Task: estimate the rev-vdW-DF2//r2SCAN+rVV10 result for the reaction [C8H17O3P]H* + HfCp(NMe2)3 → [C8H17O3P]Hf(C5H5)(NMe2)2* + HNMe2 (HfCp(NMe2)3 = (cyclopentadienyl)tris(dimethylamido)hafnium) at a full inhibitor layer of octylphosphonic acid (bound by OctPO3H2 + OH* → PC8H17O3* + H* + H2O; 5.0 per nm²), less one molecule per cell, on a-HfO<sub>2</sub> slab with 6.7 surface OH per nm² (simulation cell cross-section 1.19 nm²) (remark: not checked against measurements; from a constrained structure, not a true saddle; one patch of a glass that a learned potential made; the reference layer relaxed to a lower form).
Answer: energy of the transition state with respect to the separated reactants 4.54 eV and transition-state energy relative to the adsorbed state 5.26 eV

Q: What does transition-state theory on optB88-vdW//r2SCAN+rVV10 give for the reaction C7H5O2* → C7H5O* + O* at a full inhibitor layer of benzoic acid (bound by PhCOOH → C7H5O2* + ½ H2; 5.4 per nm²) on bare Cu(111) (1.48 nm² cell) (remark: r2SCAN+rVV10 missed its lab check on layers' densities and losses; other bonds change too; with estimated vibrations)?
A: The Arrhenius parameter E<sub>a</sub> for the forward rate constant at 250 °C is 2.33 eV, the log10(k<sub>f</sub>/s⁻¹) at 250 °C is -9.3 and the log10 of the one-way (forward) rate per site in s⁻¹ at 250 °C, with no reverse reaction is -9.3.

Q: What does r2SCAN+rVV10 give for the reaction Mo(PhEt)2 → C16H19Mo* + H* (by C-H scission; Mo(PhEt)2 = bis(ethylbenzene)molybdenum) at a full inhibitor layer of aniline (bound by aniline → C6H6N* + ½ H2; 2.7 per nm²), less one molecule per cell, on W (110), bare (simulation cell cross-section 1.48 nm²) (remark: not checked against measurements; crowded by its periodic images)?
A: The transition-state energy relative to the adsorbed state is 0.25 eV.

Q: What does r2SCAN+rVV10 give for a full inhibitor layer of phenol (bound by phenol → C6H5O* + ½ H2) on bare TiN(100) (1.78 nm² cell, 5.6 molecules per nm²) (remark: its electronic state is in doubt)?
A: The widest opening diameter with the most weakly bound molecule removed is 1.2 angstrom, the fractional surface coverage by the molecules' van der Waals spheres is 1, the largest pinhole diameter is 0.0 angstrom and the mean h<sub>top</sub> of the molecules, measured from the surface is 6.7 angstrom.

Task: estimate the transition-state theory on optB88-vdW//r2SCAN+rVV10 result for (2,4-dimethylpentadienyl)(ethylcyclopentadienyl)ruthenium adsorbed on Mo (110), bare (simulation cell cross-section 1.12 nm²) (remark: not checked against measurements; crowded by its periodic images; the adsorbed molecule has a nearly broken bond).
Answer: Arrhenius E<sub>a</sub> for molecular desorption at 250 °C 3.58 eV, common logarithm of k<sub>des</sub> in s⁻¹ for the molecularly adsorbed species leaving intact at 150 °C -23.8, common logarithm of k<sub>des</sub> in s⁻¹ for the molecularly adsorbed species leaving intact at 250 °C -15.6, common logarithm of k<sub>des</sub> in s⁻¹ for the molecularly adsorbed species leaving intact at 350 °C -10.1 and common logarithm of k<sub>des</sub> in s⁻¹ for the molecularly adsorbed species leaving intact at 450 °C -6.2

Q: What does r2SCAN+rVV10 give for the reaction Si-H* + Hf(NEtMe)4 → Si-Hf(NEtMe)3* + HNEtMe (Hf(NEtMe)4 = tetrakis(ethylmethylamido)hafnium) on (2×1)-reconstructed Si(100) with each dimer capped by one OH and one H (OH groups all on the same side of the row) (simulation cell cross-section 1.18 nm²)?
A: The newly formed Hf-Si bond length in the product is 2.84 angstrom.

Q: What does ωB97M-V//r2SCAN+rVV10 give for the reaction O-H* + MoO2Cl2 → O-MoO2Cl* + HCl at a full inhibitor layer of benzoic acid (bound by PhCOOH + OH* → C7H5O2* + H2O; 3.4 per nm²), less one molecule per cell, on a-SiO<sub>2</sub> slab with 4.1 surface OH per nm² (simulation cell cross-section 1.45 nm²) (remark: not checked against measurements; one patch of a glass that a learned potential made; the slab has a lower form)?
A: The energy of the transition state with respect to the separated reactants is 0.05 eV, the transition-state energy relative to the adsorbed state is 1.02 eV, the adsorbed-product state energy with respect to the isolated reactants is -0.12 eV and the energy of the separated products relative to the separated reactants is -0.04 eV.

Q: What does transition-state theory on optB88-vdW//r2SCAN+rVV10 give for the reaction Ru(tmm)(CO)3 → Ru(tmm)(CO)2* + CO* (Ru(tmm)(CO)3 = tricarbonyl(trimethylenemethane)ruthenium) at a full inhibitor layer of (dimethylamino)trimethylsilane (bound by SiMe3(NMe2) → SiC3H9* + C2H6N*; 1.1 per nm²), less one molecule per cell, on Ru(0001), with a quarter layer of O in hcp hollows (2×2) (1.76 nm² cell, gas at 10 Pa) (remark: not checked against measurements; the product can fall back, so it assumes a further step that takes 1 s; with estimated vibrations)?
A: The log10 of net reaction events per site per second at 150 °C, disregarding competing reactions is 4.1, the log10 of net reaction events per site per second at 250 °C, disregarding competing reactions is 3.7 and the log10 of net reaction events per site per second at 350 °C, disregarding competing reactions is 3.3.